crystal & space group & theory & bulk modulus [GPa] \\
\hline
intermetallic MnPtCuGa & F-43m & r²SCAN & 156 \\